First-principles data

* rhombohedral NbSi4C5 in R3m, rhombohedral, neutral vacant C site (Vac_{C}) (site 4 of 5), relative to the pure elements, supercell of 40 atoms: HSE06 (remark: doubtful: it includes the strain energy of another functional's geometry) formation enthalpy 1.88 eV
* Ni3CuAl2 in P4/mmm, neutral Ni vacancy (next to 4 Al, 4 Cu and 6 Ni), 24-atom cell, from the pure elements: PBEsol formation enthalpy 1.16 eV
* Pb8S4SeTe3 in P-1, neutral Pb vacancy (site 3 of 4), 32-atom cell, from the pure elements: r2SCAN formation enthalpy 2.39 eV
* AgI in P63mc, neutral I vacancy (site 1 of 2), 32-atom cell, I-rich: rVV10 formation enthalpy 2.83 eV
* monoclinic Pb4S2SeTe in Pm, monoclinic, neutral antisite S on the Se sublattice (S_{Se}), relative to the pure elements, supercell of 32 atoms: SG4 (remark: doubtful: it includes the strain energy of another functional's geometry) formation enthalpy 0.16 eV
* cubic Ti2MnFe in Fm-3m, cubic, neutral antisite Fe on the Mn sublattice (Fe_{Mn}), relative to the pure elements, supercell of 32 atoms: MACE-MPA-0 (machine-learned potential) formation enthalpy -0.17 eV
* ZnBr2, neutral vacant Br site (Vac_{Br}) in a sheet, 36-atom supercell, Zn-rich conditions: r²SCAN+D3(BJ)-ATM (remark: doubtful: it includes the strain energy of another functional's geometry) formation enthalpy 2.86 eV
* beta2-Na2UF6, neutral antisite U on the Na sublattice (U_{Na}), relative to the pure elements, supercell of 27 atoms: HSE06 (remark: doubtful: it includes the strain energy of another functional's geometry) formation enthalpy -0.68 eV
* monoclinic Cd2Hg3STe4 in Cm, monoclinic, neutral antisite Cd on the Hg sublattice (Cd_{Hg}) (site 2 of 3), relative to the pure elements, supercell of 30 atoms: HSE06 formation enthalpy -0.67 eV
* tetragonal CaCo2As2 in I4/mmm, tetragonal, neutral vacant As site (Vac_{As}), relative to the pure elements, supercell of 25 atoms: LDA (remark: doubtful: it includes the strain energy of another functional's geometry) formation enthalpy 3.75 eV
* trigonal Zr3W3Al2C4 in P3m1, trigonal, neutral antisite W on the Zr sublattice (W_{Zr}) (site 3 of 3), relative to the pure elements, supercell of 48 atoms: r²SCAN-L (remark: doubtful: it includes the strain energy of another functional's geometry) formation enthalpy 2.76 eV
* hexagonal CaY2Ag6 in P6/mmm, hexagonal, neutral H in an interstitial position (H_{i}), relative to the pure elements, supercell of 27 atoms: r²SCAN+D3(BJ)-ATM formation enthalpy -0.16 eV